Computed values

TaWN2 (Imm2, no. 44), (100) facet, 8.8 Å thick layer by DFT-PBE => workfunction 4.4 eV
Sr2TiSnO6 (I4/m, no. 87), (100) facet, 11.3 Å thick layer by DFT-PBEsol => E_vac − E_CBM 3.4 eV
ScAlN2 (I41/amd, no. 141), (001) facet, 6.3 Å thick layer by LAK => E_vac − E_CBM 2.1 eV
Zr3N2 (R-3c), C substituting for N, 1 in 12 by DFT-r2SCAN => ΔE_sub 2.1 eV
In3GaP4 (Cm, no. 8), (010) facet, 4.1 Å thick layer by DFT-r2SCAN => ⟨dNN⟩ 2.395 angstrom, height difference between the highest and lowest nuclei in the film 2.824 angstrom, minimum interatomic distance 2.283 angstrom
ZrNbCN (P4/mmm, no. 123), (110) facet, 4.6 Å thick layer by rSCAN (remark: doubtful: it includes the strain energy of another functional's geometry) => surface formation energy 1.4 J m⁻²
β-tin Si, neutral interstitial nitrogen atom, vs. pure elements, 32 atoms/cell by DFT-PBEsol => ΔEf 0.1 eV
VCr2Se2Te4 (C2/m, no. 12) by rVV10 => mean atomic volume 25 Å³/atom
In2NAs (Pmn21), (100) surface, 7.8 Å film by DFT-r2SCAN => ⟨dNN⟩ 2.230 angstrom, height difference between the highest and lowest nuclei in the film 7.163 angstrom, minimum interatomic distance 2.067 angstrom
WNbS2Se2 (P3m1, no. 156) by GFN1-xTB (tight binding) => DOS near EF (about ±0.4 eV) 0.522 states/eV per atom
Sb3N5 (Cmcm, no. 63), (001) facet, 5.2 Å thick layer by DFT-PBEsol => ⟨dNN⟩ 2.012 angstrom, height difference between the highest and lowest nuclei in the film 3.332 angstrom, minimum interatomic distance 1.939 angstrom
sillimanite (Al2SiO5), neutral aluminum vacancy (4-fold site), 32-atom simulation cell by DFT (LDA) => total magnetic moment per cell 2.999 μB, largest on-site spin moment 0.636 μB
In4AlGaSb6 (Pm, no. 6) by DFT-r2SCAN => E_form -0.2 eV/atom
VCrBr6, freestanding sheet by DFT-PBE => largest on-site spin moment 2.759 μB
Ge2Sb4Se3Te5 (Cm, no. 8) by r2SCAN+rVV10 => E_form -0.1 eV/atom
WMoSi4 (Cmme, no. 67) by PET-OMat-S (machine-learned potential) => E_form -0.4 eV/atom